Calculated properties

r²SCAN+U predicts that a (10-11) slab of MnSb2O6 in P-31m (top layer O, then O and Sb) has an E_surf of 1.08 J m-2.

r²SCAN+rVV10 with HSE06 band edges predicts that a H interstitial (H(i)) in WO(P2O7) in C2/m (remark: further charges may be stable) has a (+1/0) level relative to the valence band maximum of 2.60 eV and a (+1/0) level's depth below the conduction band minimum of 0.99 eV.

r2SCAN meta-GGA predicts that a dilute solid solution of tungsten in ruthenium silicide Ru2Si in Pnma (remark: it replaces Si) has a dissolution enthalpy under solute-saturated conditions of 0.19 eV and a solute relaxation volume of 5.0 Å³ per solute atom.

HSE06 hybrid DFT gives a (100) slab of cesium silver fluoride CsAgF3 in I4/mcm (top layer F, then CsAgF, from the bulk band edges) an electron affinity (EA) of 5.75 eV.

r2SCAN meta-GGA predicts that the (110) surface of Tm2Mn3Si5 in P4/mnc (ending in Si over Mn) has a vacuum work function of 4.78 eV.

r2SCAN meta-GGA predicts that the (001) surface of CaCuO2 in Cmmm (ending in half a plane of Ca over CuO2) (remark: The ionisation energy lies outside the usual range, so it may be wrong) has an azimuthally averaged tensile surface stress of -1.8 N/m.

r²SCAN+rVV10 with HSE06 band edges gives a vacancy on the Te sublattice (VTe) in ordered Hg0.25Cd0.75Te in P-4m2 (site 2g at 0 0.5 0.13, in the growth that favours it most) an energy of formation for net charge +2 with the electron chemical potential at the VBM of 0.59 eV, an energy of formation for net charge 0 with the electron chemical potential at the VBM of 1.32 eV, an energy of formation for net charge -1 with the electron chemical potential at the VBM of 2.69 eV and an energy of formation for net charge -2 with the electron chemical potential at the VBM of 3.87 eV.

HSE06 hybrid DFT gives a (10-1) slab of barium lanthanum silver sulfide Ba2LaAg5S6 in C2/m (top layer Ag, then AgS, from the bulk band edges) an ionization potential (IP) of 5.21 eV.